At the r2SCAN level, Zn8(NH2)3(OH)2F11 [No. 1] shows an ε_∞ (r2SCAN) of 2.42.

At the r2SCAN level, La4O4SeS2 [No. 38] shows an ε_∞ (r2SCAN) of 5.62.

According to r2SCAN, CaCdAlSiAs [No. 156] has an ε_∞ (r2SCAN) of 13.01.

At the r2SCAN level, Mg3Nb6O11 [No. 164] shows an ε_∞ (r2SCAN) of 6.83.